First-principles data

formula, space group, system, functional, remark, result
Al3PAs2, No. 8, -, PBEsol, doubtful, me* 0.31 m_e
Sn15C, No. 38, -, PBEsol, -, density of states within about 0.4 eV of the Fermi energy 0.197 states/eV per atom
FeCo9, Amm2, -, EAM (force field), without LO-TO splitting, maximum zone-center phonon frequency (no LO-TO splitting) 317 cm^-1
Ni2PtCoSi4, No. 11, "(001) plane strained biaxially by +1.6%, remaining dimensions unchanged", PBE, -, density of states within about 0.4 eV of the Fermi energy 0.319 states/eV per atom; strain energy 8.009 meV/atom; average of the two in-plane principal stresses (tension taken as positive) 6.061 GPa